PBEsol ΔSCF on HSE06 geometries run on HfO2/SiO2 on (001) Si0.75Ge0.25 coherently strained to silicon, added Sb atom (bonded to 2 Ge at 2.59 to 2.60 Å and 1 Si at 2.63 Å; 0.2 Å into the Si0.75Ge0.25 from the Si0.75Ge0.25/SiO2 interface at the channel's lower face) at a Si dangling bond (backed by two Ge and one Si) with Sb in place of the Si (charge 0; 0.2 Å into the Si0.75Ge0.25 from the Si0.75Ge0.25/SiO2 interface at the channel's lower face) in a stack (remark: atoms' shifts narrowly missed their lab check; one small model of the interface; the alloy is an ordered stand-in) finished: offset of the Si0.75Ge0.25-VBM-referenced Sb 3d binding energy from the vacuum-referenced value for SbH3 vapor = -7.67 eV